DFT results

formula  symmetry  system  method  frequency at which the normalised accumulated lattice thermal conductivity reaches 50% [cm^-1]  frequency at which the normalised accumulated lattice thermal conductivity reaches 90% [cm^-1]
PtGeSe  Pca21  T/K = 300  r²SCAN  58  106
Cu4HfTe4  I-42m  T/K = 300  r2SCAN+rVV10  31  60
VWSe2S2  P-6m2  T/K = 300  r2SCAN+rVV10  89  135
WMoS4  P-3m1  at 600 K  r2SCAN+rVV10  112  154